At the r2SCAN ΔSCF on r2SCAN+rVV10 geometries level, a Cl atom (in Cl4Ta; bonded to Ta, and to Zn of the surface) of reacted TaCl5 (split into Cl4Ta (on O and Zn) and Cl (on Zn)) on ZnO(0001) (wurtzite, hydroxylated, 5.6 bridging OH/nm²) (adsorbed at an areal density of 0.92/nm²) (remark: its lab check passed, but had no case like this; the slab has an unscreened polarization field; the slab's own field lowers the top's lines by roughly 0.2 eV against the substrate's; other products may be lower) shows a Cl 2p3/2 binding energy (referenced to the vacuum level of the adsorbate-free surface, calibrated to one measured line) of 201.80 eV. According to HSE06 ΔSCF on r2SCAN+rVV10 geometries, a Cl atom (bonded to Al; one of 3 alike) of intact adsorbed AlCl3 on low-quartz SiO2(0001), bare, siloxane-terminated (adsorbed at an areal density of 0.70/nm²) (remark: its lab check passed, but had no case like this) has a Cl 2p3/2 binding energy (referenced to the vacuum level of the adsorbate-free surface, calibrated to one measured line) of 204.50 eV. At the HSE06 ΔSCF on r2SCAN+rVV10 geometries level, a Cl atom (in Cl4Si2; bonded to Si, and to Si of the surface; Cl-Si 2.41 Å, Cl-surface Si 2.15 Å; one of 2 alike) of reacted Si2Cl6 (split into Cl4Si2 (on N and Si) and 2 × Cl (on Si)) on beta-Si3N4 (0001) (clean surface) (adsorbed at an areal density of 0.67/nm²) (remark: its lab check passed, but had no case like this; the surface is metastable, as it has a lower form; other products may be lower) shows a Cl 2p3/2 binding energy (referenced to the vacuum level of the adsorbate-free surface, calibrated to one measured line) of 205.54 eV. At the r2SCAN ΔSCF on r2SCAN+rVV10 geometries level, a Cl atom (bonded to Si; one of 2 alike) of intact adsorbed SiCl4 on hydroxylated (001) face of monoclinic-phase HfO2 bearing 7.6 bridging OH groups per square nanometer (adsorbed at an areal density of 0.95/nm²) (remark: its lab check passed, but had no case like this) shows a Cl 2p3/2 binding energy (referenced to the vacuum level of the adsorbate-free surface, calibrated to one measured line) of 204.93 eV.